DFT results

ordered Ge0.125Si0.875 (P-43m, no. 215), [111] axis strained uniaxially by +1%; GLLB-SC; computed minimum direct energy gap: 0.717 eV
GaSiN2 (P63/mmc); DFT-PBEsol; computed E_gap: 0.00 eV
NbVLiO4 (P4322, no. 95); DFT (r2SCAN) (remark: not the ground state; doubtful: it includes the strain energy of another functional's geometry); formation energy: -2.59 eV atom⁻¹
Mn9B2Ge4 (I-42m); DFT-PBE; total magnetic moment per atom: 0.77 μB per atom
NbHf2TiO8 (P2, no. 3), [010] axis strained uniaxially by +0.75%; DFT (r2SCAN); total magnetic moment per atom: 0.08 μB per atom
Nb4CN3 (Cmmm, no. 65), shear strain of +2.25% between the [001] and [010] directions; r2SCAN+rVV10; DOS within ~0.2 eV of E_F: 0.379 states/eV per atom
Al3Pd4Ge (R3, no. 146); DFT-PBEsol; DOS within ~0.2 eV of E_F: 0.208 states/eV per atom
Zr4MoN5 (C2/m, no. 12), fixed HfZr4N5 cell; DFT (r2SCAN); DOS within ~0.2 eV of E_F: 0.433 states/eV per atom
C15 Pd2Ca, under 3 GPa pressure; AM05; DOS within ~0.2 eV of E_F: 0.575 states/eV per atom
ordered Na0.5Li0.5Ta0.5Nb0.5O3 (R3, no. 146), +2.4% (0001) biaxial strain; GLLB-SC; computed E_gap: 5.46 eV
Pb2HfSnO6 (Pmm2); DFT (LDA) (remark: doubtful: it includes the strain energy of another functional's geometry); formation energy: -2.33 eV atom⁻¹
Al5Cu (P-3m1, no. 164); DFT-PBEsol; unit-cell parameter a: 2.809 Å; cell length c: 26.86 Å; density: 3.592 g/cc; average distance from each atom to its closest neighbor: 2.696 Å; shortest Al–neighbor distance in the first coordination shell: 2.583 Å; longest center-to-vertex distance in the Al coordination polyhedron: 2.874 Å
Zr2CS MAX phase (P63/mmc); DFT (LDA); DOS within ~0.2 eV of E_F: 0.218 states/eV per atom
rocksalt GeC; DFT-PBE; DOS within ~0.2 eV of E_F: 0.398 states/eV per atom; mean Fermi velocity ⟨v_F⟩: 6.869 10⁵ m/s
Au (Im-3m); DFT-PBEsol; mean Fermi velocity ⟨v_F⟩: 14.03 10⁵ m/s; stiffness matrix element C11: 165.1 GPa; stiffness matrix element C12: 175.1 GPa; stiffness matrix element C44: 70.59 GPa
Ba2CsPCl2 (P-6m2, no. 187); SevenNet-l3i5 (machine-learned potential); cell volume per atom: 39.0 Å^3/atom